Compound; Case; Theory; Remark; Result
free-standing HfO2 slab (parent phase: polar orthorhombic Pca21, orientation: (111), cation layers: 5); polar axis: c, adsorbed HCl: 3 per face, cell area: 45 Å²; r2SCAN+rVV10; not checked against measurements; "mean bond length of O bound to 4 cations (at the polarization's negative face) 2.20 Å; mean Bader charge of O bound to 4 cations (at the polarization's negative face) -1.33 e; mean bond length of OH bound to 2 cations (at the polarization's negative face) 2.09 Å; mean Bader charge of OH bound to 2 cations (at the polarization's negative face) -0.67 e; mean bond length of H2O bound to 1 cation (at the polarization's negative face) 2.18 Å; mean Bader charge of H2O bound to 1 cation (at the polarization's negative face) 0.02 e"
t-Hf0.5Zr0.5O2 (001) slab in vacuum (P42/nmc, 6 cation layers); alternating Hf/Zr planes, 2 Cl substituting for each of 1 O per 26 Å² per side, indexed to a 3.6 × 3.6 × 5.2 Å cell; r2SCAN+rVV10; "not checked against measurements; the film left that phase as it relaxed, and what it became depends on the search"; "mean bond length of O bound to 4 cations (at the surface) 2.18 Å; mean Bader charge of O bound to 4 cations (at the surface) -1.34 e"
free-standing (001) slab of monoclinic (P21/c) ZrO2 with 6 cation layers; 1 HCl adsorbed on each surface per 27 Å² cell; r2SCAN+rVV10; "not checked against measurements; sensitive to the arrangement of H"; "mean bond length of O bound to 4 cations (at the face with the lower vacuum level) 2.21 Å; mean Bader charge of O bound to 4 cations (at the face with the lower vacuum level) -1.36 e; mean bond length of OH bound to 2 cations (at the face with the lower vacuum level) 2.15 Å; mean Bader charge of OH bound to 2 cations (at the face with the lower vacuum level) -0.68 e"
unsupported 12-cation-layer slab model of the (10-10) surface of α-Al2O3 (corundum, R-3c); 3 adsorbed HCl per face per 62 Å² surface unit cell, indices based on a 4.8 × 4.8 × 13.0 Å unit cell; r2SCAN+rVV10; not checked against measurements; "mean bond length of O bound to 4 cations (at the surface) 1.90 Å; mean Bader charge of O bound to 4 cations (at the surface) -1.68 e; mean bond length of OH bound to 2 cations (at the surface) 1.83 Å; mean Bader charge of OH bound to 2 cations (at the surface) -0.86 e; mean bond length of OH bound to 3 cations (at the surface) 1.97 Å; mean Bader charge of OH bound to 3 cations (at the surface) -0.88 e"